gallium zinc oxide (amorphous, 5 Ga per 1 Zn), O atom (bonded to 3 Ga; 3.74 Å from the defect) at an O vacancy (charge +2; the missing O was bonded to 3 Ga; nearest metals Ga at 1.9 Å, Ga at 2.2 Å, Ga at 2.3 Å, Ga at 3.0 Å and Ga at 3.5 Å) | LAK on r²SCAN geometries (remark: such values missed their lab check; a learned potential made the glass) | C_Q (e²qQ/h) of ¹⁷O: 3.37 MHz
reduced-density amorphous InGaZnO4 (ρ = 5.53 g cm⁻³), O atom (bonded to 1 In and 3 Zn; 3.54 Å from the defect) at interstitial H (charge +1; as a hydroxyl; nearest metals Ga at 2.3 Å, Zn at 2.3 Å, Zn at 2.7 Å, Ga at 2.8 Å and In at 3.0 Å) | HSE06 on r²SCAN geometries (remark: such values missed their lab check; a learned potential made the glass) | C_Q (e²qQ/h) of ¹⁷O: -1.65 MHz
amorphous In-Ga-Zn oxide (In:Ga:Zn = 1:1:2), O atom (bonded to 2 Ga and 1 Zn; 3.19 Å from the defect) at an O vacancy holding one H (charge +1; as H on metal; the missing O was bonded to 2 Ga and 1 Zn; nearest metals Ga at 1.7 Å, Zn at 2.1 Å, Ga at 2.4 Å, Zn at 3.5 Å and Zn at 3.6 Å) | DFT-r2SCAN (remark: such values missed their lab check; a learned potential made the glass) | C_Q (e²qQ/h) of ¹⁷O: 5.44 MHz | electric-field-gradient (EFG) asymmetry η: 0.17
In-Ga-Zn oxide (amorphous, 3:1:2 metal atomic ratio), O atom (bonded to 3 In and 1 Zn; 3.92 Å from the defect) at an O vacancy holding two H (charge 0; as two H on metals; the missing O was bonded to 1 In and 2 Zn; nearest metals Zn at 2.0 Å, In at 2.0 Å, Zn at 2.3 Å, In at 3.2 Å and Ga at 3.5 Å) | HSE06 on r²SCAN geometries (remark: such values missed their lab check; a learned potential made the glass) | C_Q (e²qQ/h) of ¹⁷O: -3.06 MHz
amorphous In-Ga oxide (In:Ga = 1:5), O atom (bonded to 3 Ga; to 2 Ga without the defect; 2.53 Å from the defect) at interstitial H (charge -1; as H on metal; nearest metals Ga at 1.5 Å, In at 2.5 Å, Ga at 2.8 Å, Ga at 2.9 Å and Ga at 3.2 Å) | LAK on r²SCAN geometries (remark: such values missed their lab check; a learned potential made the glass; usually not the lowest form at this charge) | C_Q (e²qQ/h) of ¹⁷O: 4.95 MHz
amorphous In-Zn oxide (In:Zn = 1:3), O atom (bonded to 1 In and 3 Zn; 2.78 Å from the defect) at an O vacancy (charge 0; the missing O was bonded to 1 In and 3 Zn; nearest metals Zn at 1.5 Å, Zn at 1.5 Å, In at 2.1 Å, Zn at 2.5 Å and Zn at 3.0 Å) | LAK on r²SCAN geometries (remark: such values missed their lab check; a learned potential made the glass; it may ionize in a larger cell) | C_Q (e²qQ/h) of ¹⁷O: -3.09 MHz
amorphous In-Ga-Zn oxide (In:Ga:Zn = 2:3:1), O atom (bonded to 3 In and 1 Ga; 2.79 Å from the defect) at an O vacancy with one H 3.4 Å away (charge -1; as H on metal; the missing O was bonded to 2 In, 1 Ga and 1 Zn; the metals nearest to the vacant site are In at 1.5 Å, In at 1.8 Å, In at 2.6 Å, In at 2.8 Å and Ga at 3.4 Å) | LAK on r²SCAN geometries (remark: such values missed their lab check; a learned potential made the glass; metals trap two of the electrons, and in HSE06 such forms are almost never as stable as charge +1) | C_Q (e²qQ/h) of ¹⁷O: -3.41 MHz
amorphous In-Ga oxide (In:Ga = 1:2), O atom (bonded to 3 Ga; 3.51 Å from the defect) at an O vacancy holding one H (charge +1; as H on metal; the missing O was bonded to 1 In and 2 Ga; nearest metals Ga at 1.7 Å, In at 2.2 Å, Ga at 2.4 Å, In at 3.2 Å and Ga at 3.6 Å) | HSE06 on r²SCAN geometries (remark: such values missed their lab check; a learned potential made the glass) | C_Q (e²qQ/h) of ¹⁷O: 5.88 MHz